Q: What does r2SCAN give for hydrogen interstitial near the heterointerface of an amorphous La₂O₃ film on amorphous HfO₂ (z = 5.2 Å into a-HfO₂ (z = 0 at interface 1), nearest bonded atoms 1 O at q = +1 and 3 Hf at q = -1) (remark: one site in one model; one charge is only metastable; the H stays a proton, with its electrons on the stack's own atoms; the same calculation in HSE06 missed its lab check)?
A: The E(+1/0) − EV, with EV of amorphous La₂O₃ is 4.00 eV.

Q: What does HISS give for V_O with NH added, near the amorphous La₂O₃/amorphous SiO₂ interface (z = 0.5 Å into amorphous La₂O₃, with z = 0 at interface 1) (remark: one site in one model; a metastable level in HSE06; the passivant doesn't stay bonded at the defect; includes a wider rearrangement of the stack; an unsure charge correction; its depth differs with its charge; the same calculation in HSE06 missed its lab check)?
A: The E(+4/+3) − EV, with EV of amorphous La₂O₃ is 1.67 eV.